| Compound | Symmetry | System | observed | Theory | Remark | Result |
|---|---|---|---|---|---|---|
| silver rhodium fluoride (AgRhF$_6$) | P$\bar{1}$ | (010) surface, top layer F, then 2 F | - | r2SCAN | - | specific surface energy 0.17 J m⁻² |
| sodium copper zirconium sulfide (NaCuZrS$_3$) | Cmcm | Mg on the Cu site | - | HSE06 | further charges may be stable | (+/0) charge transition level above the VBM 1.39 eV; (+/0) charge transition level below the CBM 0.01 eV |
| vanadium boride (V$_3$B$_2$) | P4/mbm | (100) surface, top layer V, then B | - | r2SCAN | - | outward relaxation of surface V atoms relative to the slab center -0.14 Å |
| (10$\bar{1}$0) 4H-ZnS surface | - | top layer a half-occupied layer of Zn$_2$S$_2$, then ZnS, from the bulk band edges | ZnS (cubic, F-43m): electron affinity = 3.9 eV (298 K) | r2SCAN | - | conduction band minimum below the vacuum level 3.68 eV |
| NaPr2OsO6 | P21/c | (010) surface, ending in O over O, from the bulk band edges | - | r2SCAN | 4f levels left out | conduction band minimum below the vacuum level 3.48 eV |
| Ag2Al2SeS3 | C2 | N on S's site, site 2b at 0 0.72 0.5 | - | HSE06 | - | (0/-) charge transition level above the VBM 0.58 eV; (0/-) charge transition level below the CBM 2.33 eV |
| Nb$_3$Te$_{0.25}$Ga$_{0.75}$ | Pm$\bar{3}$n | random solid solution | - | r2SCAN | - | ⟨d$_{NN}$(Nb–Te)⟩ 2.95 Å; ⟨d$_{NN}$(Nb–Ga)⟩ 2.89 Å |
| Li4InAsO6 | C2 | Li on In's site | - | r²SCAN with HSE06 band edges | - | 300 K emission peak width (FWHM) for capture of a CBM electron by the -1 charge state 0.80 eV |
| bismuth chromium oxide (Bi$_6$Cr$_2$O$_{15}$) | Ccc2 | (110) surface, top layer O, then Cr, O, O, O, Bi, O and Bi | - | r2SCAN | - | theoretical electronic band gap of the surface 2.19 eV |
| DyPSe3S | P-1, triclinic | N_S defect | - | r²SCAN+rVV10 with HSE06 band edges | - | zero-phonon energy for electron capture at a centre of charge 0 1.24 eV; relaxation energy for electron capture in charge state 0 0.53 eV; mean phonon energy E$_{ph}$ for capture of an electron by the 0 charge state 33 meV; lower limit of the Huang-Rhys parameter for electron capture at q = 0 16.2; classical barrier height E$_b$ for radiationless electron capture at defect charge 0 0.24 eV; vertical emission energy for radiative electron capture by the 0 state 0.71 eV |
| manganese iron boride (Mn$_2$Fe$_{21}$B$_6$) | Fm$\bar{3}$m | (100) surface, top layer 2 Mn, then B | - | r2SCAN | - | work function φ 4.07 eV |
| hafnium zirconium oxide (HfZrO$_4$) | Pc | C on the O site paired with La on the Zr site, ordered alloy structure | - | HSE06 | the host may rearrange around C_O–La_Zr(+3); the host may rearrange around C_O(+4) | association energy for $\mathrm{C_{O}}$[4+] + $\mathrm{La_{Zr}}$[-] ⇌ ($\mathrm{C_{O}}$–$\mathrm{La_{Zr}}$)[3+] (positive means attraction) 0.98 eV |
| (100) CuAu-ordered Ga$_2$AsP surface | - | top layer GaAs, then GaP, from the bulk band edges | - | r2SCAN | - | ionisation energy 5.26 eV |
| yttrium fluoride (YF$_3$) | P$\bar{3}$c1 | Y self-interstitial | - | r²SCAN with HSE06 band edges | - | unpaired electron number in the q = +3 state 0.00; unpaired electron number in the q = +2 state 1; unpaired electron number in the q = +1 state 2; unpaired electron number in the q = 0 state 1; unpaired electron number in the q = -1 state 0.00 |
| ErZnTl intermetallic | P6$_3$/mmc | (11$\bar{2}$1) surface, top layer Er, then ZnTl and, on the other side, top layer ZnTl, then Er | - | r2SCAN | - | avg. surface energy γ$_s$ 1.17 J m⁻²; directionally averaged mean tensile surface stress f 1.4 N/m |
| SmOCl | P4/nmm | - | - | r2SCAN | - | shortest Sm–O bond length 2.31 Å; shortest Sm–Cl bond length 3.08 Å |